Compound, Symmetry, Case, Functional, Remark, Maximum zone-center phonon frequency (no LO-TO splitting) [cm-1]
C10H18Br2N4S2Sn, P-1, at 1.5 GPa, PET-OMAD-S+D3(BJ) (machine-learned potential), without LO-TO splitting, 3201
MgHg3SeTe3, P3m1, -, PET-MAD-S 1.6 (machine-learned potential), without LO-TO splitting, 263
FeAu2Ga, Fm-3m, -, PET-OMat-S (machine-learned potential), not the ground state; without LO-TO splitting, 149
In2SnI4, C2/m, -, PET-OMat-S (machine-learned potential), without LO-TO splitting, 105
YAuO2, P6_3/mmc, -0.5% biaxial strain in the (0001) plane, GGA-PBEsol, without LO-TO splitting, 685
CaLaMn4As4, P4/mmm, -, GGA-PBEsol, without LO-TO splitting, 300
Ni3AuIn5Sn3, Cm, -, SevenNet-0 (machine-learned potential), without LO-TO splitting, 165
Ti2MnPt2CoAl2, P-4m2, -, PET-OMat-S (machine-learned potential), without LO-TO splitting, 378
Cd7SSe5Te, R3m, -, PET-OMat-S (machine-learned potential), without LO-TO splitting, 204
Sc2CuAgO4, P-6m2, -, GGA-PBEsol, without LO-TO splitting, 720
NpB12, Fm-3m, -, GGA-PBEsol, without LO-TO splitting, 1049
Mg5SeTe4, I-4, -, GGA-PBEsol, without LO-TO splitting, 279
C5H4N2O3S2, P-1, at 1.5 GPa, rVV10, without LO-TO splitting, 3408
LiAgAl2Se4, I-42m, -, r²SCAN, without LO-TO splitting, 411
LaAuAl, P-6m2, -, optB88-vdW, without LO-TO splitting, 259
K2O, P4_2/mnm, -, MACE-MPA-0 (machine-learned potential), without LO-TO splitting, 259
Ru4PtNi, Pm, -, MACE-MPA-0 (machine-learned potential), without LO-TO splitting, 212
Al2Si2O7, Fd-3m, -, GGA-PBEsol, without LO-TO splitting, 967
YZnPb2, P4/nmm, -, PET-OMAD-S (machine-learned potential), without LO-TO splitting, 152
TiIr4Ge3, I4/mmm, -, HSE, without LO-TO splitting, 270
UIrSi2, Immm, -, PET-OMat-S (machine-learned potential), without LO-TO splitting, 469
Ta2W5, R-3m, -, GGA-PBEsol, without LO-TO splitting, 204
Ni2Pt7, Fmmm, -, PET-OMat-S (machine-learned potential), without LO-TO splitting, 204
Ti5Co4Al, P4/mmm, -, EAM (force field), doubtful: it relaxed to a cell whose proportions differ from the given one's by over 8%; without LO-TO splitting, 299